Simulation summary

At the GGA-PBEsol level, the band of the symmetric C-H stretch of CH2 bonded to C and N (the higher in wavenumber of 2 such; one mode per cell) at the reacting site before the step (O)2Hf(NEtMe)2* + H2O → (O)2Hf(NEtMe)(OH)* + HNEtMe (earlier: Hf(NEtMe)4 binds at O-H and loses NEtMe as HNEtMe, then the grafted group loses NEtMe as HNEtMe to another O-H) on a-SiO2 surface at a coverage of 4.1 OH/nm² (lateral cell size 1.5 nm²) (remark: such values missed their lab check in r2SCAN+rVV10; one small patch, and a learned potential made the glass) shows a harmonic wavenumber of 2899 cm-1.
According to r²SCAN, S hopping along the coincidence-site interface of Cu(111) with Si-terminated cubic 3C-SiC(111) (13:9 supercell match, relative rotation 13.9°, with the strain (-1.4% and -1.4%) applied to SiC) (remark: this method missed its lab check; an idealized interface) has an energy of the substitutional S above the most stable state of S there of 0.00 eV, an energy of the pair of substitutional S and a vacancy on Cu sites above the most stable state of S there of 0.75 eV and an energy of the S interstitial or interstitialcy above the most stable state of S there of 1.79 eV.
At the LAK on r2SCAN geometries level, an O vacancy holding one H (charge 0; with one electron trapped on metals) in amorphous Ga-Zn oxide (Ga:Zn = 5:1) (remark: not checked against measurements; a learned potential made the glass; such forms are almost never the stable ones; some sites may ionize in a larger cell; some sites aren't minima in HSE06) shows a standard deviation of the whole ESR pattern from In, Ga and H hyperfine splittings (mean over 32 sites) of 99.5 mT, a standard deviation of the whole ESR pattern from In, Ga and H hyperfine splittings (lowest of 32 sites) of 43.5 mT, a standard deviation of the whole ESR pattern from In, Ga and H hyperfine splittings (highest of 32 sites) of 201.2 mT and a scatter (1σ) of the standard deviation of the whole ESR pattern from In, Ga and H hyperfine splittings (over 32 sites) of 44.7 mT.
At the rev-vdW-DF2 level, the band of the antisymmetric Ga-N stretch of NH bonded to three Ga (mixed with the Ga-O stretch of OH bonded to Ga; 11 modes per cell) on GaN(10-10) with OH and H coadsorbed one per site on all first-layer Ga and N atoms respectively (lateral cell size 1.0 nm²) (remark: not checked against measurements; less sure, as it couples to atoms that were held) shows an infrared intensity (per cell, field normal to the surface) of 1.9 km/mol.
At the HSE level, interstitial Ni in α-Al2O3 in R-3c (net spin 2 μB at charge +2 and 1 μB at charge +1) (remark: such energies were too low in their lab check) shows a vertical emission energy if radiative (electron capture at charge +2) of 2.11 eV, a vertical photoionization energy (electron release from charge +1) of 5.16 eV, a vertical emission energy if radiative (hole capture at charge +1) of 2.95 eV and a vertical photoionization energy (hole release from charge +2) of 6.01 eV.
At the optB88-vdW//rev-vdW-DF2 level, Ti(N(CH3)2)2(NH3)Cl2* → Ti(N(CH3)2)2(NH3)Cl* + Cl* on TiN(100) (mixed N/Ti termination) (remark: this method puts whole depositions too far uphill) shows a reaction energy (each species adsorbed separately) of 0.97 eV.
According to r2SCAN+rVV10, the band of the skeletal bend at C bonded to O and W (mixed with the skeletal bend at W bonded to four C and four Ru; the higher in wavenumber of 2 such; 2 modes per cell) at the reacting site after the step W(CO)5* → W(CO)4* + CO* (earlier: W(CO)6 dissociates at its bond to CO) on bare Ru(0001) (1.0 nm² cell) (remark: not checked against measurements; the product may have lower forms) has an infrared intensity (per cell, field normal to the surface) of 2.4 km/mol.
At the r2SCAN on HSE06 geometries level, substitutional Au (Au_Ge) in germanium-I (at the measured lattice, charge -2, spin 1/2, about Cs symmetry, nucleus: Ge with 4 Ge at 2.45 to 2.46 Å, 2.45 Å from the atom with the most spin, mean of 2 alike) (remark: sensitive to the k-mesh; the isotropic part lacks core polarization) shows an isotropic ⁷³Ge hyperfine coupling a of -10.5 MHz and an axial ⁷³Ge hyperfine coupling b (A∥ = a + 2b) of -1.31 MHz.
According to r2SCAN+rVV10//rev-vdW-DF2, (CH3)3CNH2* → CH3C(CH2)(CH3)NH2* + H* on Cp-precovered Mo(110) (2.3 Cp/nm²) (simulation cell of 1.75 nm² in the surface plane) (remark: the same calculation in rev-vdW-DF2 missed its lab check on clean surfaces' barriers; the clean surface's cell may differ in width) has an energy of the transition state less that on the clean surface, both relative to the gas of 0.40 eV.
According to rev-vdW-DF2, Si3H8* → SiH3SiHSiH3* + H* on Ni/Si-terminated NiSi(111) with 2.6 preadsorbed PF3 per nm² (simulation cell of 1.16 nm² in the surface plane) (remark: this method missed its lab check on clean surfaces' barriers; an adsorbed state may be short-lived) has an activation barrier from the adsorbed reactant of 0.22 eV.
At the ωB97M-V/C-PCM//B3LYP-D4 level, the aqueous cleavage of the Si-C bond of Si(OH)2-CH2 in the ring Si(OH)2CH2(SiH2CH2) (a cluster model of SiC or SiCO) by HF (1 M etchant, 3 more waters treated explicitly, associative channel) (remark: this method missed its lab check) shows a Gibbs energy barrier at 25 °C (largest rise from the reactants or any minimum reached first) of 108.1 kJ/mol and a log10 of the Eyring rate per bond in s⁻¹ (25 °C, 1 mol/L of etchant) of -6.1.
According to r²SCAN, a Ga atom (neighbours O at 1.89, 1.93, 1.93 and 2.14 Å; H at 1.65 Å; nearest metal Ga at 2.89 Å; 1.65 Å from the defect) at an O vacancy holding one H (charge +1; as H on metal; the missing O was bonded to 1 In and 2 Ga; nearest metals Ga at 2.0 Å, In at 2.1 Å, Ga at 3.0 Å, Ga at 3.1 Å and Ga at 3.6 Å) in a-InGaO (In:Ga = 1:5) (remark: not checked against measurements; a learned potential made the glass; without the cell's charged background, about 0.2 eV higher per unit of positive charge; with the core hole its sign may differ) has an initial-state Ga 1s binding-energy shift (relative to its element's mean in the defect-free film) of 1.00 eV and an initial-state Ga 1s binding-energy shift (relative to the same atom without the defect) of 0.23 eV.
According to r²SCAN, the Cr-Al pair (Cr_i–Al_Si) in elemental silicon-I (charge state 0, C_3v symmetry) has a bond length Al-Si (the shortest at the defect, 64-site cell, one k-point) of 2.351 Å and a net spin moment of 5 μB.
According to rev-vdW-DF2//r2SCAN+rVV10, the reaction Al(CH3CN)2* + 3 F* → Al vacancy + AlF3(CH3CN)2(g) at a top Al atom (originally bonded to 6 F) on α-AlF3(01-12) at the hexacoordinated surface site (lateral cell area of 1.92 nm²) (remark: not checked against measurements; a state may be metastable) has a desorption energy of the etch product of 4.43 eV.
According to r²SCAN, the polar Pca2₁ phase of Hf0.75Zr0.25O2 with 3.12 cat.% Ge (zero stress, one Hf23Zr8GeO64 special quasirandom structure (SQS)) (remark: not checked against measurements) has a mean optical permittivity of 4.77.
At the optB86b-vdW on r2SCAN geometries level, La on Al's site in RuAl in Pm-3m (rich limits set by the pure elements or spontaneous vacancies, ignoring other compounds) (remark: not checked against measurements) shows a solution energy (Ru-rich, La from bulk La) of 1.42 eV and a solution energy (Al-rich, La from bulk La) of 2.68 eV.
According to DD-PBE0 on HSE06 geometries, Mg on C's site next to Sn on C's site in C in Fd-3m (charge +2, spin 1, about C3v symmetry, nucleus: Sn with 6 C at 2.01 to 2.29 Å and 1 Mg at 2.25 Å, part of the defect, 2.01 Å from the atom with the most spin) (remark: probably depends on the cell's size; the isotropic part lacks core polarization) has an isotropic ¹¹⁹Sn hyperfine coupling a of 743 MHz and an axial ¹¹⁹Sn hyperfine coupling b (A∥ = a + 2b) of 18.0 MHz.
At the PBEsol at r2SCAN's lattice level, a vacancy of Ti next to interstitial H in rutile TiO2 in P42/mnm (charge -3, Cs symmetry, local vibrational mode: the 2nd highest of 2, a bend or wag of H across its bond to O) (remark: the perfect host has unstable modes in r2SCAN) shows a harmonic wavenumber of 938 cm-1.
At the PBEsol + harmonic transition-state theory on rescaled r2SCAN geometries and vibrations level, diffusion of interstitial N in hafnium diboride in P6/mmm (along the fastest axis, parallel to the (001) plane, NH3 and H2 partial pressures of 1 bar each, dilute-solution approximation, compound formation neglected) (remark: not checked against measurements; a lower path may have been missed) shows a log10 of the permeability in atoms/(m s) (100 °C) of -52.9, a log10 of the permeability in atoms/(m s) (400 °C) of -18.9 and a log10 of the permeability in atoms/(m s) (800 °C) of -2.9.
At the r2SCAN + defect scattering theory level, the vacancy-N pair (V_Ir–N_i) in IrAl3 in P6_3/mmc (remark: not checked against measurements; the lattice has imaginary phonons in one or more functionals; a host atom left its site as it relaxed; may depend on the cell's size) shows a residual resistivity in the dilute limit (averaged over directions) of 88.6 μΩ cm per at.%, a residual resistivity in the dilute limit (along a) of 84.2 μΩ cm per at.% and a residual resistivity in the dilute limit (along c) of 97.4 μΩ cm per at.%.
At the HSE level, N on O's site next to Ti on Hf's site in HfSiO4 in I41/amd (in its lowest form at each charge) (remark: not checked against measurements) shows a lowest principal value of the elastic dipole (positive if it expands the crystal) (charge +1, Fermi level at the valence band top) of -9.1 eV, a middle principal value of the elastic dipole (positive if it expands the crystal) (charge +1, Fermi level at the valence band top) of -3.8 eV and a highest principal value of the elastic dipole (positive if it expands the crystal) (charge +1, Fermi level at the valence band top) of 1.1 eV.
At the r2SCAN with HSE06 band edges level, Re replacing Si (Re_Si) in silicon carbodiimide nitride in Aea2 shows a zero phonon line (electron capture at charge +1) of 3.33 eV, a relaxation energy (electron capture at charge +1) of 0.59 eV, a mean phonon energy (electron capture at charge +1) of 117 meV, a classical barrier to nonradiative capture (electron capture at charge +1) of 3.18 eV and an emission width at 300 K (electron capture at charge +1) of 0.63 eV.
At the r2SCAN on HSE06 geometries level, Tc on Si's site in beta-Si3N4 in P63/m (charge -2, spin 1/2, about C1 symmetry, nucleus: Si with 4 N at 1.64 to 1.77 Å, 2.94 Å from the atom with the most spin) shows a net spin on the atom (in its Voronoi cell) of 0.007 electrons.
According to r2SCAN+rVV10, the etch step PF3(g) → F (on 1 In) + PF2 (on 1 P) (PF3 breaking its P-F bond) on unpassivated InP(110) surface (lateral cell area of 1.47 nm²) (remark: the saddle may be that of another motion) has a F-P distance at the transition state (a bond that the reaction breaks) of 2.56 Å and a lower bound on the transition state's imaginary frequency of 53 cm-1.